Computed values

PET-OMAD-S (machine-learned potential) predicts that Y2CSe (P6_3/mmc) has a shear modulus (Hill average) of 68.45 GPa, a Young's modulus (Hill average) of 167.3 GPa, an elastic constant C11 of 180.5 GPa, an elastic constant C12 of 50.32 GPa, an elastic constant C13 of 60.44 GPa and an elastic constant C33 of 200.8 GPa.